orthorhombic ScAlGa in No. 63 by DFT-r2SCAN => λ 0.368, average distance an electron travels between collisions at 300 K 6.621 nm
rhombohedral In₅Al₂P₄As₃ in No. 160, (0001) in-plane biaxial strain of +1.6% by GFN1-xTB (tight binding) => cell volume per atom 25.5 Å3/atom
orthorhombic TaNbCr₄C₄N₂ in No. 44 by DFT-PBEsol => cell volume per atom 9.0 Å3/atom
Sr2Y2LiAgSe6 in Amm2 by DFT-r2SCAN => E_form -1.92 eV per atom
rhombohedral Ta₂CuAl₃ in No. 166 by MACE-MPA-0 (machine-learned potential) => E_form -0.31 eV per atom
Sn2SiGeO8 in I-4m2 by r2SCAN-L => hole eff. mass (directional harmonic avg.) 2.859 m_0
NbTaMo4 in Cmmm, +4.5% shear strain between [100] and [001] by HISS => near-Fermi-level density of states (DOS, window half-width ≈ 0.2 eV) 0.324 states/eV per atom, total energy per atom referenced to zero strain 16.92 meV atom⁻¹, shear stress 7.518 GPa
triclinic CaC₂N₂SeS in No. 2 by DFT-r2SCAN (remark: doubtful: it relaxed to a cell whose proportions differ from the given one's by over 8%) => average electron effective mass 1.43 m_0
Sc3Zn2Cd in P4/mmm, on the lattice of Sc3Zn2In by DFT-r2SCAN => basal-plane resistivity due to electron-phonon scattering at 300 K 28.01 μΩ-cm, ρc (phonon-limited, 300 K) 28.71 μΩ-cm, λ 0.309, average distance an electron travels between collisions at 300 K 4.972 nm
monoclinic TlLiCd₃O₄ in No. 8, in the unit cell of CsLiCd₃O₄ by TASK => computed Eg (direct) 2.308 eV
cubic PtN₂ (platinum dinitride) in No. 205, (001) in-plane biaxial strain of +2.4% by DFT-PBEsol => total energy per atom referenced to zero strain 25.82 meV atom⁻¹, mean in-plane normal stress in the tension-positive convention 17.50 GPa
tetragonal SrCaO₂ in No. 141 by SG4 => static k value 23.7
rhombohedral Cd₂Be₂S₃Se in No. 160, ε_[11̄00] = -1.5%, uniaxial by r2SCAN+rVV10 => computed band-gap energy 1.97 eV
rhombohedral MgLa₂ZrO₆ in No. 148 by DFT (LDA) => hole eff. mass (directional harmonic avg.) 1.118 m_0
orthorhombic CaRu₂C₂ in No. 70 by r2SCAN+SOC => E_form -0.18 eV per atom
BeHg3S2Se2 in Fmm2, -2% biaxial strain in the (001) plane by DFT-HSE06 => cell volume per atom 23.6 Å3/atom